formula & symmetry & method & bulk modulus B$_0$ [GPa] & measured \\
\hline
Zr12Co15Al32 & R-3m & DFT (r2SCAN) & 138 & - \\
Ca12 Na1 Sb1 Sn4 Te18 & Cm, No. 8 & DFT (r2SCAN) & 36 & - \\
C12 K3 Si2 & P$\bar{3}$m1, No. 164 & DFT (r2SCAN) & 87 & - \\
Sr2La2O5 & R-3m & r2SCAN+rVV10 & 102 & - \\
Be1 Hg4 Se8 Zn3 & P1, No. 1 & r2SCAN+rVV10 & 61 & - \\
LiBi3O5 & I23 & DFT (PBEsol) & 51 & - \\
O8 Se1 Si1 Sm2 & P$\bar{1}$, No. 2 & r2SCAN+rVV10 & 123 & - \\
C9 Ta10 & C2/m, No. 12 & DFT (r2SCAN) & 302 & - \\
Li11 O16 P4 & P2$_1$/m, No. 11 & DFT (r2SCAN) & 66 & - \\
TiTa4N5 & P-62m & DFT (r2SCAN) & 316 & - \\
Ag2 Al2 Be3 Te8 Zn1 & P$\bar{4}$, No. 81 & r2SCAN+rVV10 & 55 & - \\
O11 Ti5 Tl2 & P2$_1$/m, No. 11 & r2SCAN+U & 34 & - \\
Ca3 Ni13 Sr1 & R3m, No. 160 & DFT (r2SCAN) & 106 & - \\
cubic hafnium(IV) nitride & - & DFT (r2SCAN) & 216 & bulk modulus 227 GPa (cubic (c-Hf3N4)) \\
ScGeTe3 & P-31m & DFT (r2SCAN) & 18 & - \\
Ge2 Mg5 Pt11 & P4/mmm, No. 123 & DFT (r2SCAN) & 171 & - \\